- F-covered monoclinic ZrO2(-111), 18.0 F atoms/nm², top Zr atom (originally bonded to already come out onto the surface, 6.4 Å from its site, and has 6 F) carrying 1 PMe3, in a rebuilt form of the surface, 1.33 nm² cell: r²SCAN+rVV10 (remark: a state may be metastable; the surface has many rebuilt forms, and lower ones may exist; the surface is metastable, as it has a lower form) Bader charge of the Zr atom 2.71 e, total Bader charge of the ligands 0.25 e, outward displacement of the Zr atom -1.27 Å, length of the Zr atom's shortest bond to the surface 2.18 Å, number of the Zr atom's remaining bonds to the surface 4
- (100) surface of β-ZrF4 with one ZrF4 unit added, added Zr atom (originally bonded to 6 F) carrying 1 NMe2 (the surface has 1 F fewer), 1.54 nm² cell: r²SCAN+rVV10 Bader charge of the Zr atom 2.69 e, total Bader charge of the ligands -0.39 e, outward displacement of the Zr atom 0.04 Å, length of the Zr atom's shortest bond to the surface 2.10 Å, number of the Zr atom's remaining bonds to the surface 4